First-principles data

## Cu$_6$La$_2$Sr(10-10) surface (P6/mmm), d$_{slab}$ = 12.8 Å
AM05 results
computed E$_{gap}$: 0.00 eV

## AgPd$_2$Ca$_3$ (P4/mmm)
DFT-r2SCAN results
cell volume per atom: 22.7 Å3/atom

## LiNbO3-type ZnSnO3 (R3c), Ge substituting for Sn, 1 in 8
evGW@r2SCAN results
computed largest spacing between adjacent energy levels near the Fermi level: 3.608 eV
computed highest occupied to lowest unoccupied eigenvalue gap: 3.608 eV
measured: undoped ZnSnO3 (R3c): band gap 3.4 eV

## Ni$_4$PtFe$_4$Mn(110) surface (P4mm), d$_{slab}$ = 7.2 Å
DFT-PBEsol results
work function φ: 4.78 eV